tetragonal BaAg2Sb2 (P4/nmm), (110) surface plane, 4.8 Å thick film by optB88-vdW → workfunction 3.95 eV
Cu6Zn5Al (Cmmm), (010) surface, 18.9 Å film by r2SCAN+rVV10 → electronic DOS in a window of about ±0.2 eV centered on the Fermi energy 0.256 states/eV per atom
tetragonal Mg4RhNi (I422), (100) surface plane, 9.3 Å thick film by TM (remark: doubtful) → electronic DOS in a window of about ±0.2 eV centered on the Fermi energy 0.480 states/eV per atom
monoclinic LiV3O8 (P2_1/m), P_V center (5-fold site), 1-in-12 replacement by HSE → unit cell dimension a 6.825 Å, lattice constant b 3.540 Å, length of lattice vector c 11.76 Å, mean distance between the dopant and its 5 nearest neighbours 1.652 Å, per-atom volume change ΔV/V0 0.228 %
tetragonal ZrIr4Sn6 (I-42m), (001) surface plane, 9.6 Å thick film by PET-OMAD-S (machine-learned potential) → surface energy per unit area 1.18 J/m^2
CoC4N2H4Cl2, C_Cl^0 center in a sheet, supercell of 26 atoms by r²SCAN → height difference Δz between the highest and lowest atoms 4.120 Å, average outward movement of the atoms coordinating the defect site -0.148 Å, largest displacement of a host atom 0.261 Å
orthorhombic ScTi3 (Cmcm), (001) surface plane, 4.7 Å thick film by LDA → electronic DOS in a window of about ±0.2 eV centered on the Fermi energy 1.545 states/eV per atom
CaAgAuSiS4 (C2) by GGA-PBEsol (remark: doubtful: the cell and its end members may not have kept one structure) → mixing enthalpy with respect to I222 CaAu2SiS4 and I222 CaAg2SiS4 7.587 meV atom⁻¹